Compound & Space group & Case & Method & Remark & Surface energy per unit area [J m-2] \\
\hline
Al$_{3}$CuY$_{2}$(10-10) surface & P6$_{3}$/mmc & t$_{film}$ = 4.8 Å & r²SCAN+D3(BJ)-ATM & - & 1.40 \\
RuCoNi & I4mm & (100) surface, 10.2 Å film & DFT-LDA & doubtful: it includes the strain energy of another functional's geometry & 3.32 \\
Al2BAs3 & I-4m2 & (100) surface, 5.6 Å film & DFT (PBEsol) & - & 0.86 \\
CrMnV$_{2}$(110) surface & Fm-3m & t$_{film}$ = 4.0 Å & vdW-DF2 & doubtful: it includes the strain energy of another functional's geometry & 2.56 \\
Ag$_{5}$Cu$_{4}$(010) surface & Fmmm & t$_{film}$ = 8.1 Å & PET-MAD-S 1.6 (machine-learned potential) & - & 1.22 \\
Nb$_{2}$O$_{3}$ (diniobium trioxide) & C2/c & (001) facet, t$_{film}$ = 9.2 Å & HSE06 hybrid DFT & doubtful: it includes the strain energy of another functional's geometry & 1.84 \\
Mo$_{2}$RhTa$_{3}$(101) surface & P4/mmm & t$_{film}$ = 9.1 Å & r2SCAN meta-GGA & - & 3.02 \\
Al$_{5}$PSb$_{4}$(11-20) surface & R3m & t$_{film}$ = 8.5 Å & r2SCAN meta-GGA & - & 0.61 \\